DFT results

* Mg5Zn2AlSbTe7 (Pmm2): r²SCAN+rVV10 energy of formation -0.8 eV/atom
* Ti2PtO6 (#136): r²SCAN energy of formation -2.4 eV/atom
* LaMo6Se6S2 (R-3): PBEsol energy of formation -0.9 eV/atom
* NaNd2FeO6 (P21): r²SCAN+U energy of formation -2.5 eV/atom
* AlPd5I2 (#139): r²SCAN energy of formation -0.4 eV/atom
* Ti2NiO5 (#63): r²SCAN+U energy of formation -2.8 eV/atom
* NiCu7 (Fm-3m): r²SCAN energy of formation 0.0 eV/atom
* Mg16Ge16Sb31N (#3): HSEsol energy of formation -0.1 eV/atom